monoclinic HfO2 [P21/c], V(O)–F(O) complex, first O site 4-coordinate by Hf, mean 2.20 Å, second O site 3-coordinate by Hf, mean 2.08 Å, spin-only moments 0 μB (charge -1) and 1 μB (charge -2) by HSE06 (remark: a lower electronic state was found; the host also self-traps holes; such energies were too low in their lab check) => vertical photoluminescence energy for hole capture at charge -2 4.83 eV
Si, H(i)–Fe(i) complex, net magnetization 3 μB (q = +2), 2 μB (q = +1), metastable geometry for q = +2 by DD-r2SCAN (remark: one charge would lose its carrier to a band; such values missed their lab check) => vertical luminescence energy for conduction-band electron capture, initial defect charge +2 1.04 eV, vertical optical ionization energy, hole to the valence band, initial charge state +2 0.11 eV
α-quartz SiO2 [P3221], V(O)–Hf(Si) complex, net magnetization 0 μB (q = +2), 1 μB (q = +1), metastable geometry for q = +2 by HSE06 (remark: one charge is never the lowest (negative U); such energies were too low in their lab check) => vertical luminescence energy for conduction-band electron capture, initial defect charge +2 2.81 eV, vertical optical ionization energy, hole to the valence band, initial charge state +2 5.02 eV
4H-SiC [P63mc], Pd(Si), at the h site of Si, total magnetic moment 1 μ_B for q = +1 and 2 μ_B for q = 0 by HISS (remark: such values missed their lab check) => vertical luminescence energy for conduction-band electron capture, initial defect charge +1 2.25 eV, vertical electron photoionization energy of the defect in charge state 0 2.89 eV, vertical photoluminescence energy for hole capture at charge 0 0.79 eV, vertical optical ionization energy, hole to the valence band, initial charge state +1 1.43 eV
β-Si3N4, Pt(i), total magnetic moment 0 μB for q = +2 and 1 μB for q = +1 by r2SCAN (remark: the spin is unsure; a lower electronic state was found; such energies were too low in their lab check) => vertical luminescence energy for conduction-band electron capture, initial defect charge +2 3.68 eV, vertical optical ionization energy, hole to the valence band, initial charge state +2 1.30 eV
wurtzite GaN [P63mc], K on Ga's site, net spin 2 μB at charge 0 and 1 μB at charge -1 by HISS (remark: the spin is unsure; such values missed their lab check) => vertical luminescence energy for conduction-band electron capture, initial defect charge 0 1.70 eV, vertical electron photoionization energy of the defect in charge state -1 3.20 eV, vertical photoluminescence energy for hole capture at charge -1 0.85 eV, vertical optical ionization energy, hole to the valence band, initial charge state 0 2.36 eV
β-Ga2O3 [C2/m], C on O's site, on the O site with 3 Ga neighbours at a mean 1.91 Å, net spin 0 μB at charge +4 and 1 μB at charge +3, in a metastable form at charge +4 by HISS (remark: it has rearranged away from the named sites; one charge is never the lowest (negative U); an unsure charge correction; the host also self-traps holes; such values missed their lab check) => vertical photoluminescence energy for hole capture at charge +3 1.18 eV, vertical optical ionization energy, hole to the valence band, initial charge state +4 4.52 eV
diamond-cubic Ge [Fd-3m], Ir on Ge's site, net spin 1 μB at charge 0 and 0 μB at charge -1 by DD-r2SCAN (remark: the spin is unsure; such values missed their lab check) => vertical luminescence energy for conduction-band electron capture, initial defect charge 0 0.06 eV, vertical electron photoionization energy of the defect in charge state -1 0.36 eV, vertical photoluminescence energy for hole capture at charge -1 0.35 eV, vertical optical ionization energy, hole to the valence band, initial charge state 0 0.64 eV